First-principles data

Ni2AuSn4 (space group R-3m), at 8 GPa
functional: PET-OMat-S (machine-learned potential)
volume: 19 Å3/atom

InSbSSe2 (space group P3m1), +1% uniaxial strain along [11-20]
functional: rev-vdW-DF2
strong-absorption onset (α = 10 μm⁻¹): 1.499 eV
power reflection coefficient at 589 nm: 43.60 %
n(589 nm): 3.900
imaginary refractive index (589 nm): 1.911
n(193 nm): 1.193
imaginary refractive index (193 nm): 1.577

FePdNi (space group Imm2)
functional: DFT (LDA)
remark: doubtful: it includes the strain energy of another functional's geometry
structural energy difference relative to the Amm2 form: -9.00 meV atom⁻¹

TiNbNi2Zn2 (space group P-3m1), -1.5% biaxial strain in the (0001) plane
functional: HLE17
density of states within about 0.2 eV of the Fermi energy: 0.632 states/eV per atom

ordered Si0.375Ge0.625 (space group R3m), -1.5% biaxial strain in the (0001) plane
functional: B3PW91
theoretical minimum direct energy gap: 1.894 eV

BaVAs2O8 (space group C2/m)
functional: DFT-PBEsol
density of states within about 0.4 eV of the Fermi energy: 0.222 states/eV per atom
degree of spin polarisation around EF: 96.23 %
largest atomic spin magnetic moment: 0.943 μB

ordered Zr0.5Ti0.5Co (space group P4_2/mmc)
functional: DFT-PBEsol
volume: 14 Å3/atom

zircon lutetium orthovanadate, +0.5% uniaxial strain along [110]
functional: DFT-r2SCAN
CBM effective mass: 1.18 m0

Nb4MoSi3C8 (space group P3m1)
functional: DFT-PBEsol
theoretical electronic band gap: 0.0 eV

ordered FeTe0.5Se0.5S (space group Pm)
functional: HLE17
theoretical electronic band gap: 0.0 eV

BaLaO6I (space group P312)
functional: DFT-r2SCAN
formation energy per atom: -2.1 eV atom⁻¹

Cs3RhCl6 (space group R-3)
functional: optB88-vdW
theoretical electronic band gap: 1.9 eV

BaAl4O7 (space group C2/c)
functional: mBJ
theoretical electronic band gap: 6.0 eV

LiFeHfZrO6 (space group R3)
functional: PET-OMat-S (machine-learned potential)
volume: 12 Å3/atom

ordered Cd0.2Mg0.8Se0.6Te0.4 (space group Cm)
functional: DFT-PBEsol
CBM effective mass: 0.16 m0

Nb3Au2 (space group I4/mmm), +1% biaxial strain in the (001) plane
functional: TM
theoretical electronic band gap: 0.0 eV